DFT results

According to HISS, NbPt2 [Immm] (+1% uniaxial strain along [010]) has a near-Fermi-level density of states (DOS, window half-width ≈ 0.2 eV) of 0.382 states/eV per atom, an average vF of 8.517 10⁵ m/s, an elastic strain energy of 1.031 meV atom⁻¹ and a uniaxial stress σ (positive in tension) of 2.387 GPa.
According to DFT-LDA, SrCdZn2Si2 [P-3m1] has a near-Fermi-level density of states (DOS, window half-width ≈ 0.2 eV) of 0.234 states/eV per atom.